MACE-MPA-0 (machine-learned potential) predicts that iron palladium boride (FePdB) (Ima2) has an energy of formation of -0.1 eV per atom.
PBE gives Pt6Ge2Si (P-62m) an energy of formation of -0.4 eV per atom.
revTPSS gives barium copper indium hydride (BaCuInH₆) (F4̄3m) (remark: doubtful: it includes the strain energy of another functional's geometry) an energy of formation of 0.0 eV per atom.
PBEsol gives ordered FeGa₀.₆Al₀.₄ (C2/m) (remark: doubtful: it includes the strain energy of another functional's geometry) an energy of formation of -0.2 eV per atom.
revTPSS predicts that NaPd2O3 (R-3m) (remark: doubtful: it includes the strain energy of another functional's geometry) has an energy of formation of -0.7 eV per atom.
PBEsol predicts that ordered Ta₀.₅Nb₀.₅N (C2) has an energy of formation of -1.6 eV per atom.
SevenNet-l3i5 (machine-learned potential) predicts that Li2Sn2O5 (Ccc2) has an energy of formation of -1.6 eV per atom.
PBE predicts that cesium tantalum oxide (Cs₃TaO₈) (I4̄2m) (remark: doubtful: it includes the strain energy of another functional's geometry) has an energy of formation of -1.4 eV per atom.
revPBE predicts that Co₂NCl (P4̄m2) (remark: doubtful: it includes the strain energy of another functional's geometry) has an energy of formation of 0.2 eV per atom.
r2SCAN predicts that iron bismuth oxide (FeBiO₃) (Pm3̄m) has an energy of formation of -1.2 eV per atom.
PBEsol predicts that SnSi9 (I-4m2) has an energy of formation of 0.1 eV per atom.
LDA predicts that Cs2LiLaF6 (Fm-3m) has an energy of formation of -3.5 eV per atom.